Simulation summary

Compound; Space group; Functional; Volume per atom [Å^3/atom]
Nb2S3; P-6m2; DFT (r2SCAN); 18.5